Compound  Symmetry  Case  Method  Remark  Result
HfN2OZr  I4mm  at 6 gigapascals  r2SCAN  doubtful  average κL at 300 K 14.49 W m-1 K-1; lattice thermal conductivity κ⊥ (normal to c) at 300 K 18.31 W m-1 K-1; direction-averaged lattice contribution to the thermal conductivity at 300 K with every element isotopically pure 14.55 W m-1 K-1
IO3Rb  R3m  -  PBEsol  without LO-TO splitting  top zone-centre optical mode 703 cm⁻¹
FeGe2  I4/mcm  at 3 GPa  PBEsol+SOC  -  net spin moment 0.4 μ_B/atom
Au5La  P4/mmm  -  MS2  -  near-Fermi-level density of states (DOS, window half-width ≈ 0.2 eV) 0.346 states/eV per atom
Kr  P6_3/mmc  -  r2SCAN+D3(BJ)  without LO-TO splitting  top zone-centre optical mode 50 cm⁻¹
AlC3Cr6Ga2  C2/m  -  PBEsol  -  cell volume per atom 11 Å3/atom
C6Nb2Si3Ta  P3m1  lattice parameters set to TaTi2Si3C6 values  PBEsol  -  electrical resistivity at 300 K 111 μΩ-cm
CaPbSr2Te4  P2/m  -  BEEF-vdW  doubtful  harmonic average of the effective mass of holes over crystal directions 0.749 m_e
BaO6Sb2  Pbam  -  r2SCAN  without LO-TO splitting  top zone-centre optical mode 766 cm⁻¹
La3S6Y  P3m1  -  r2SCAN+SOC  -  cell volume per atom 26 Å3/atom
LiSTe2  Cm  -  PET-MAD-S 1.6 (machine-learned potential)  -  E_form -0.3 eV atom⁻¹
AlAsO4  F-43m  -  PBEsol  without LO-TO splitting  top zone-centre optical mode 1075 cm⁻¹